Computed values

crystal; symmetry; case; method; remark; result; observed
BiNa2Sn; Pbcm; -; r2SCAN+rVV10; -; incompressibility 23 GPa; -
L12-ordered CoPt3; -; -; PET-OMATPES scaled to r2SCAN, in a cluster expansion on structures that the potential relaxed and DFT didn't; -; "order–disorder T_c (MLIP cluster expansion, rescaled to DFT) 1150 K; DFT-scaled temperature for complete loss of chemical long-range order from an MLIP cluster expansion (CE) 1170 K; antisite fraction at 1000 K (MLIP cluster expansion scaled to DFT) 12.3 %; E_ord (MLIP-CE, scaled to DFT) 52 meV/atom"; -
Br8Ca3Pb; P63mc; -; HSEsol; -; theoretical bandgap energy 4.91 eV; -
Ti3ON; R3c; (10-11) surface; r²SCAN; -; surface energy 2.23 J/m²; -
Al2C3Hf5; R-3m; C interstitial; r²SCAN; -; "interstitial carbon binding energy -0.71 eV; volume occupied by a single inserted C atom 2.8 Å^3; change in total magnetic moment of the cell on adding one C atom 0.00 Bohr magnetons"; -
wurtz-stannite CdLi2S4Sn; -; -; HSE06; -; theoretical E_g (direct) 3.09 eV; band gap = 3.26 eV (orthorhombic)
P2Ru3; P-3m1; -; r²SCAN; -; formation energy -0.55 eV per atom; -
Ba2F10Mg3; C2/m; -; r2SCAN+rVV10; -; "elastic shear modulus 40 GPa; E 104 GPa"; -
AuPt2; P-3m1; -; r²SCAN; -; formation energy 0.04 eV per atom; -
AlIn31O48; R3; -; r2SCANh; -; cell volume per atom 12.5 Å³/atom; -
Hf4TaC5; R-3m; -; r²SCAN; -; "ρ 13.02 g cm⁻³; decomposition energy (negative if stable) 12 meV/atom; crystal binding energy relative to isolated atoms 8.17 eV per atom; total DOS at the Fermi energy 0.18 per eV per atom"; -
Cu2HgS4Sn; I-42m; -; r2SCAN+rVV10; -; "elastic shear modulus 23 GPa; E 64 GPa"; -
Cd4HgS5; R3m; Sb incorporated on the S sublattice; r2SCAN, against HSE06's band edges; -; "donor ionization energy ΔE_D from the conduction band edge 0.67 eV; acceptor ionisation energy (E_A − E_V) 0.94 eV; ionisation energy of the defect's deepest level with respect to the closer band edge 0.67 eV"; -
NSc2Ti; Immm; -; r2SCAN+rVV10; -; incompressibility 109 GPa; -
Bi4Ca3; Cmcm; -; r2SCAN+rVV10; -; cell volume per atom 31.9 Å³/atom; -
AgInTe3Zn; C2221; (010) face; r²SCAN; -; surface energy 0.33 J/m²; -
Ir3Si5Zr2; Ibam; (101) face; r²SCAN; -; surface energy 1.52 J/m²; -
BeCa2N2; I4/mmm; -; r²SCAN; -; formation energy -1.16 eV per atom; -
CaInLa; P63/mmc; -; r²SCAN; -; formation energy -0.57 eV per atom; -
MnPd5; P-62m; (0001) face; r²SCAN; -; "H adsorption energy (r2SCAN) -0.63 eV; S adsorption energy (r2SCAN) -1.547 eV; r²SCAN adsorption energy difference ΔE_H* − ΔE_S* 0.92 eV"; -
GaMoO4; I41md; -; r2SCAN+U+rVV10; -; magnetic moment 0.00 μB per atom; -
wurtzite-stannite copper zinc silicon selenide; -; -; r²SCAN; -; formation energy -0.49 eV per atom; -
DyNd3; P63/mmc; (20-21) face; r2SCAN+rVV10; -; surface energy 1.02 J/m²; -
CrFe15P64; C2; -; r²SCAN; the magnetic order is undecided; "maximum on-site magnetic moment 1.74 Bohr magnetons; magnetization 0.02 T; energy of the lowest non-ferromagnetic order relative to the ferromagnetic state 0.0 meV per magnetic atom"; -